Computed values

Formula; Symmetry; Method; Result
Rb2LuScS4; P-3m1; r²SCAN+rVV10; hole mass (in the ab plane) 0.60 m_e
C10H13CuN3O6; P-1, No. 2; r²SCAN+rVV10; hole mass (at 14° from the normal to the bc plane) 23 m_e